First-principles data

With PET-OMat-S (machine-learned potential), we obtain for Ba2FeSnO6 (Pmmm) (remark: doubtful) a Debye temperature from elastic constants of 478.8 K. With r²SCAN, we obtain for intermetallic TaW4Mo3 (Cmmm) (+2% [010] uniaxial strain, lateral dimensions fixed) an electronic DOS in a window of about ±0.2 eV centered on the Fermi energy of 0.427 states/eV per atom, a strain energy of 8.806 meV/atom and a σ (uniaxial, tension positive) of 8.761 GPa. Calculations on In (I4/mmm) with GGA-PBEsol yield a ρ of 7.428 g/cm³. Experiment gives it a density of 7.31 g/cm³ (distorted ccp). With r²SCAN, we obtain for ZrMoSiGe (Pmmm) (3 GPa) a d_max from Mo to its first coordination shell of 3.058 angstrom and a relative change in volume ΔV/V_0 of -1.955 %. With HSE06@PBE, we obtain for the gallium aluminum nitride GaAlN2 (I41/amd) a calculated minimum direct energy gap of 3.158 eV. With revPBE+D3(BJ), we obtain for GeSiN2 (P3m1) a m_e* of 0.51 m₀. Calculations on RbSn2AsBr2 (P-6m2) with SevenNet-l3i5 (machine-learned potential) yield an average volume per atom of 34.0 Å3/atom. With HSE, we obtain for InSb (Fm-3m) (on the lattice of InAs) a calculated bandgap energy of 0.00 eV. Experimentally, unstrained InSb (zincblende, F-43m) has a band gap of 0.17 eV (300 K).